Computed values

Compound; Symmetry; System; Functional; Remark; Result; observed
PtGe2; Pnnm; (010) surface, 15.5 Å film; DFT-LDA; doubtful: it includes the strain energy of another functional's geometry; surface energy 1.38 J/m²; -
orthorhombic Ti3VO8; Cmmm; neutral H interstitial defect (H_i), 24 atoms/cell; r²SCAN; doubtful: the average over energy may be far from the value at the Fermi level itself, and can even change the other way; spin polarisation near the Fermi level 96.58 %; -
SnGeHf2O6; -; Zr substituting for Hf in a sheet, 1 in 6; optB88-vdW; doubtful; ionization potential 5.99 eV; -
HfZrS3Se; P3m1; neutral S vacancy (site 2 of 3), 24-atom cell; GGA-PBE; doubtful; net spin moment of the cell 0.000 μB; -
monoclinic GaBAl2N4; Pm; -; r²SCAN; doubtful: it includes the strain energy of another functional's geometry; energy of mixing from GaAlN2 and BAlN2 in the Pmn21 structure 69.75 meV/atom; -
TiNiSi2; -; (001) film, about 10 Å thick (on the ordered crystal's own axes), with Hf for the outermost Ti; GGA-PBEsol; doubtful; density of states within about 0.2 eV of the Fermi level 0.461 states/eV per atom; -
hcp Fe(0001) surface; P63/mmc; 7.7 Å thick layer; LDA (VWN); doubtful; density of states within about 0.2 eV of the Fermi level 1.680 states/eV per atom; -
orthorhombic Ti3WAl8; Amm2; vanadium incorporated on the Ti sublattice (site 2 of 3), 1 in every 9 substituted; GGA-PBEsol; -; density of states within about 0.4 eV of the Fermi level 0.536 states/eV per atom; -
TaWS4; Cm; sheet, 1 layer; r²SCAN+rVV10; -; density of states within about 0.2 eV of the Fermi level 0.350 states/eV per atom; -
TiSiO4; F-43m; Sb substituting for Ti, 1 in 4; GGA-PBEsol; -; "net spin moment of the cell 1 μB; largest spin moment on one atom 0.152 μB"; -
Au(001) surface; -; 4.1 Å thick layer; PBE+D3; doubtful: it includes the strain energy of another functional's geometry; surface energy 2.02 J/m²; Au (Fm-3m): mean surface energy 1.4 J/m² (solid-vapor)
orthorhombic Fe3Co2NiSn6; Cmmm; -; DFT-LDA; -; "density of states within about 0.4 eV of the Fermi level 0.835 states/eV per atom; spin polarisation near the Fermi level -21.23 %; largest spin moment on one atom 1.816 μB"; -
4H-NbSe2; P-6m2; S incorporated on the Se sublattice (S_Se) (site 2 of 4), 1 in every 24 substituted; GFN1-xTB (tight binding); -; density of states within about 0.4 eV of the Fermi level 1.056 states/eV per atom; -
hexagonal CaGa2; P63/mmc; -; revPBE; -; computed band gap 0.00 eV; -
Pt2Mo-type VNi2(001) surface; Immm; 15.0 Å thick layer; MEAM (force field); -; surface energy 2.44 J/m²; -
tetragonal ordered Sc0.8In0.2N(001) surface; I4/m; 4.5 Å thick layer; DFT-LDA; -; electron affinity 2.90 eV; -
monoclinic La2SO6(001) surface; C2/c; 4.0 Å thick layer; MACE-MPA-0 (machine-learned potential); -; surface energy 0.78 J/m²; -
orthorhombic ordered ZnSe0.5Te0.5; Pmn21; -; GGA-PBE; doubtful: it includes the strain energy of another functional's geometry; formation energy -0.61 eV per atom; -
orthorhombic Mg2SnO4(010) surface; Pbam; 14.7 Å thick layer; GGA-PBEsol; -; electron affinity 3.74 eV; -
orthorhombic SrCu2O2; Fddd; Lu incorporated on the Sr sublattice (Lu_Sr), 1 in every 6 substituted; GGA-PBE; -; "computed widest gap near the Fermi level 1.558 eV; computed gap between filled and empty levels 0.000 eV"; undoped SrCu2O2 (tetragonal, I41/amd): band gap 3.3 eV (direct)
ScTiCN; R3m; (11-20) surface, 6.2 Å film; GGA-PBE; -; "mean distance to the nearest neighbour 2.007 Å; distance between the film's outermost nuclei 4.708 Å; shortest distance between two atoms 1.960 Å"; -
zinc-blende Si0.5Ge0.5; -; Sn incorporated on the Ge sublattice (Sn_Ge), 1 in every 16 substituted; HSE06@PBE; -; "computed widest gap near the Fermi level 1.131 eV; computed gap between filled and empty levels 1.131 eV"; Si0.5Ge0.5 (alloy, amorphous): optical gap 1.45 eV (film, hydrogenated a-Si,Ge:H, about 50 at.% Ge, glow discharge, Tauc plot)
cubic ordered Hf0.5Zr0.5Mo2; F-43m; Ta incorporated on the Zr sublattice (Ta_Zr), 1 in every 4 substituted; DFT-LDA; doubtful: it includes the strain energy of another functional's geometry; substitution energy 0.55 eV; -
HfPtSe3Te; Pm; sheet, 2 layers; r²SCAN+D3(BJ); doubtful; work function 4.99 eV; -
ZrMo2; I41/amd; Ti substituting for Zr, under -0.8% of biaxial strain in the (001) plane, 1 in 8; r²SCAN; -; substitution energy 0.42 eV; -
Ga2LuScO6; Cm; -; GGA-PBEsol; -; "density 6.445 g/cm³; mean distance to the nearest neighbour 1.952 Å; lattice constant a 12.23 Å; lattice constant b 3.135 Å; lattice constant c 6.431 Å; β of the conventional cell 107.9 °"; -
wurtzite GaSb; P63mc; -; PET-OMat-S+D3(BJ) (machine-learned potential); -; volume 28.8 Å³ per atom; -
trigonal La2Pd5Au5; P-3m1; neutral Au vacancy (V_Au) (8-fold site), 36 atoms/cell; GGA-PBE; -; "mean outward shift of the defect site's first shell of neighbours -0.129 Å; largest shift of a host atom 0.234 Å"; -
Mn3Sn; P63/mmc; (0001) surface, 8.5 Å film; vdW-DF-C09; -; work function 4.38 eV; -
tetragonal BiTa2Ge2Sb; P4mm; -; GGA-PBE; -; volume 20.4 Å³ per atom; -
tetragonal Hf3CrN4; P4/mmm; -; SCAN; -; "density of states within about 0.4 eV of the Fermi level 0.293 states/eV per atom; spin polarisation near the Fermi level 15.15 %; largest spin moment on one atom 2.923 μB"; -
HfZrP2Cl2; Pm; sheet, 2 layers; DFT-LDA; doubtful; hole mass (harmonic mean over directions) 1.533 m_e; -